Calculated properties

Formula & Space group & Case & Functional & Remark & Result \\
\hline
bare copper(111) & - & reaction Hf(MeCp)2Me(OMe) → Hf(MeCp)2(OMe)* + Me* (Hf(MeCp)2Me(OMe) = methoxo(methyl)bis(methylcyclopentadienyl)hafnium) at a full inhibitor layer of acetic acid (bound by AcOH → C2H3O2* + ½ H2; 6.7 per nm²), lateral cell area: 1.48 nm² & r²SCAN+rVV10 & not checked against measurements; a higher saddle may lie on the way; a lower path may exist; an unconfirmed saddle; its electronic state is in doubt; the inhibitors move aside, over an unknown barrier & transition-state energy referenced to the reactants at infinite separation 2.24 eV; transition-state energy relative to the adsorbed state 2.84 eV; ΔETS = ETS(with inhibitor) − ETS(without inhibitor), best site on each surface 2.87 eV \\
OH-terminated amorphous SiO₂ (4.1 OH nm⁻²) & - & reaction O-H* + Ru(chd)(CO)3 → O-Ru(CO)3(chd·H)* (Ru(chd)(CO)3 = tricarbonyl(1,3-cyclohexadiene)ruthenium), 1.45 nm² slab cell, gas phase at 10 Pa & transition-state theory on optB88-vdW//r²SCAN+rVV10 & r2SCAN+rVV10 missed its lab check on sticking probabilities; an approximate top, which may be no true saddle; one patch of a glass that a learned potential made; the slab has a lower form & Arrhenius Ea of the reaction from the adsorbed state at 250 °C 0.71 eV; log10 of the first-order rate constant for reaction of the adsorbed species, in s⁻¹, at 250 °C 6.5; log10 of the backward rate constant (s⁻¹) at 250 °C 9.5; lg(rf / s⁻¹) per site, reverse reaction excluded, T = 250 °C 1.9 \\
an isolated pair of neutral Sc and Mn atoms & - & lowest electronic state found, spin-unrestricted & scalar-relativistic MP2 & less sure, as one determinant describes the pair poorly; unlike r2SCAN's & twice the total spin projection (2S_z) at 1.4 Å 0.00; twice the total spin projection (2S_z) at 1.5 Å 0.00; twice the total spin projection (2S_z) at 1.6 Å 0.00; twice the total spin projection (2S_z) at 1.8 Å 0.00 \\
reaction 2 Ni(dmap)2(g) + 2 SiCl4(g) → Ni2Si(s) + 2 CH3N(CH3)CH2C(CH3)O(g) + 2 CH3NCH2(g) + SiCl2(g) + 3 C2H2(g) + 6 HCl(g) + 2 H2O(g) & - & dmap: 1-dimethylamino-2-propoxide & RPBE//rev-vdW-DF2 & this method missed its lab check, putting depositions too far uphill & electronic contribution to the reaction energy 11.70 eV; ΔG at 200 °C with each gas at 1 bar 0.35 eV; ΔG at 300 °C with each gas at 1 bar -1.72 eV; ΔG at 400 °C with each gas at 1 bar -3.79 eV \\
Ge (Fd-3m) with In on 0.781% of the Ge sites (3.4×10²⁰ cm⁻³) & - & periodic array of neutral dopants, at the undoped r2SCAN lattice, no spin-orbit coupling, conduction band edge taken at L & TASK on r²SCAN geometries & not checked against measurements & depth of the Fermi level below the VBM (pristine host, same hole density, compensating jellium) 0.235 eV \\
the gas-phase protolysis Ir(acac)(cod) + CH3OH → Ir(CH3O)(cod) + Hacac & - & Hacac: acetylacetone (enol), acac: acetylacetonate, cod: 1,5-cyclooctadiene & collision-limit rate theory on ωB97M-V//ωB97X-D3(BJ) & this method missed its lab check on rates; no saddle was found, and the real rate may be far lower & upper bound on log10(k∞/cm³ molecule⁻¹ s⁻¹) at 100 °C -29.1; upper bound on log10(k∞/cm³ molecule⁻¹ s⁻¹) at 200 °C -24.5; upper bound on log10(k∞/cm³ molecule⁻¹ s⁻¹) at 300 °C -21.6; upper bound on log10(k∞/cm³ molecule⁻¹ s⁻¹) at 400 °C -19.4 \\
the reaction CH3CH2CH2CH2* → CH3CH2CH2CH* + H* on Ru(10-11) & - & - & harmonic transition-state theory on RPBE//rev-vdW-DF2 & - & log10 k_fwd (s⁻¹) at 200 °C 10.0; log10 k_fwd (s⁻¹) at 300 °C 10.6; log10 k_fwd (s⁻¹) at 400 °C 11.0; log10 of the reverse rate coefficient in s⁻¹ per surface site at 300 °C, for unit coverages of the reacting species 5.0 \\
atomic H adsorbed on Mo(321) precovered with 10.8 F per nm² & - & 1.11 nm² cell & RPBE//rev-vdW-DF2 & the same calculation in rev-vdW-DF2 missed its lab check on clean surfaces & formation energy referenced to gas-phase H₂ -0.12 eV; ΔΔE_ads vs. clean surface (positive = weaker binding) 0.57 eV \\
V_O with added S near the a-Al₂O₃/a-InGaZnO₄ interface & - & 0.7 Å into the a-InGaZnO₄ from interface 2 & r2SCAN & one site in one model; a lower structure may be missing; includes a wider rearrangement of the stack; an unsure charge correction; not checked against measurements & energy released on binding a free S atom, with the Fermi level at the valence-band maximum of amorphous InGaZnO₄ 4.85 eV; detachment energy of sulfur as a free atom when the Fermi level lies at midgap of amorphous InGaZnO₄ 3.34 eV \\
gaseous 1-methoxy-2-methyl-2-propanol (Hmmp) & - & C atom (bonded to O and 3 C), isolated molecule & r²SCAN ΔSCF on r²SCAN+rVV10 geometries & - & carbon 1s ionisation energy referred to the vacuum level and calibrated against one measured line 292.07 eV; C 1s XPS peak shift in binding energy, referenced to C with 4 bonded H neighbours in CH₄ vapour 1.23 eV; ΔBE_initial(C 1s) vs. C bonded to 4 H in CH₄(g) 2.17 eV; C 1s BE shift due to final-state effects, referenced to C with 4 bonded H neighbors in CH₄ vapor -0.94 eV \\
gas-phase reaction AlH(CH3)Cl → AlH(CH3) + Cl & - & - & r²SCAN+rVV10//PBE0-D3(BJ) & not checked against measurements & enthalpy change for the reaction at 298 K 500.8 kJ mol⁻¹ \\
dissociation of an isolated SO(OH)₂ molecule into SO₂(OH) and H⁻ upon capture of a free electron & - & parent molecule: sulfurous acid & PBE0-D3(BJ)//ωB97X-D3(BJ) & not checked against measurements & 0 K thermochemical limit for the reaction 2.96 eV \\
bare (100)-oriented Ge surface reconstructed into a p(2×2) pattern of tilted dimers & - & reaction B2H6 → B2H5* + H*, lateral cell area: 1.28 nm² & rev-vdW-DF2//r²SCAN+rVV10 & r2SCAN+rVV10 missed its lab check on barriers; a lower path may exist; other bonds change too & transition-state energy relative to the adsorbed state 0.62 eV; transition-state energy referenced to the reactants at infinite separation 0.30 eV \\
IGZO (InGaZnO₄) & P2/m & Ag(Ga) defect, Ga and Zn ordered in rows, charge 0, atom: O with 1 Ga at 1.95 Å, 1 Ag at 2.02 Å and 2 Zn at 2.06 Å, 2.0 Å from the defect & r2SCAN & - & QTAIM atomic charge of O in the ground state -1.11 e; change in O Bader charge relative to the perfect crystal 0.19 e \\
O at an interstitial site in amorphous In-Ga-Zn oxide (In:Ga:Zn = 3:2:1 at. ratio) & - & at a site where it rests at charge 0 as a peroxide ion, with O bonded to Ga at 1.91 Å, In at 2.16 Å, and O bonded to Zn at 1.98 Å, Ga at 2.01 Å & HSE06 & a learned potential made the glass; not checked against measurements, and a related check on crystals missed; a single hole may be bound too weakly; one site in one model & correlation energy U -1.04 eV \\
cation-codoped polar orthorhombic Hf₀.₅Zr₀.₅O₂ containing Ba (6.25% of cation sites) and Ta (12.5% of cation sites) & - & σ = 0, Hf₁₃Zr₁₃Ta₄Ba₂O₆₄ SQS (one configuration), monodomain, direction 1 = longest axis, direction 3 = +P defined from the fluorite structure & r²SCAN+rVV10 & not checked against measurements & piezoelectric tensor component d33 -1.8 pm/V; piezoelectric tensor component d31 -4.7 pm/V; piezoelectric tensor component d32 -3.9 pm/V; piezoelectric tensor component d15 -3.9 pm/V; piezoelectric tensor component d24 6.7 pm/V; d33,f piezo coefficient of a clamped thin film (c-axis direction) -4.50 pm/V \\
yttrium aluminum nitride (YAl₃N₄) & Cm & Na(Al) defect, ordered-alloy cell, site 2a, N coordination number 4, mean interatomic distance to these N atoms 1.95 Å & DD-RSH-CAM & - & PL band width W(300 K) for electron capture by the -1 state 0.58 eV \\
V_O–2H complex near the a-SiO₂/a-InGaZnO₄ interface in model 2 & - & 3.2 Å into the a-InGaZnO₄ from interface 1 & r2SCAN & one site in one model; one charge is only metastable; the glass itself may hold the carrier; the passivant doesn't stay bonded at the defect; the defect moves or rebonds away from this site; an unsure charge correction; its depth differs with its charge; the same calculation in HSE06 missed its lab check & Et − Ev (+4/+2), a-InGaZnO₄ 1.87 eV \\
bare W(110) & - & ordered monolayer of the alkyne C6H10 (R-C≡CH → RCC* + ½ H2, R = butyl), 3.54 molecules per nm², 1 per cell & r²SCAN+rVV10 on rev-vdW-DF2 geometries & not checked against measurements & SAM formation energy per molecule vs the unfunctionalized surface and gas-phase precursor (negative if exothermic) -4.42 eV; bare-substrate work function 5.01 eV \\
amorphous indium-zinc oxide (1:2 In:Zn) & - & O atom (bonded to 1 In and 3 Zn; 2.60 Å from the defect) at interstitial H (charge -1; as H on metal; nearest metals Zn at 1.7 Å, Zn at 1.8 Å, In at 2.1 Å, Zn at 3.1 Å and Zn at 3.7 Å) & r2SCAN & such values missed their lab check; a learned potential made the glass; usually not the lowest form at this charge & ¹⁷O quadrupolar coupling constant C_Q -2.79 MHz; quadrupole asymmetry parameter η 0.84 \\
NH3 adsorbed on Co(0001), with a full layer of H in fcc hollows & - & coverage 1.19 per nm², intact & r²SCAN+rVV10 & - & shortest N_ads–Co_surf bond distance 2.32 Å; maximum adsorption-induced N–H bond length change 0.001 Å \\
interstitial H at the Σ5 (310)[001] STGB in L1_2-ordered Al₃Sc & - & 1.06 nm² per solute atom & r2SCAN & not checked against measurements & change in Griffith work of interfacial separation per solute atom (Rice-Wang, negative if embrittling), solute kept at the site where cleavage finds it -0.20 eV; change in the Griffith work of interfacial separation due to the solute (solute left at the site where cleavage finds it) -0.03 J/m2; segregation energy to the free surface from an interstitial site in bulk Al₃Sc, solute left where cleavage leaves it (negative if bound) -0.93 eV \\
gas-phase dissociative electron attachment e⁻ + Si(OH)(OMe)2 → Si(OMe)2 + OH⁻ & - & - & B2GP-PLYP-D3(BJ)//ωB97X-D3(BJ) & not checked against measurements & 0 K thermochemical limit for the reaction 1.64 eV \\
CN adsorbed on the Pt(111) surface & - & - & RPBE//rev-vdW-DF2 & the same calculation in rev-vdW-DF2 missed its lab check & ΔEf (vs. CH₄(g), NH₃(g), H₂(g)) 3.27 eV \\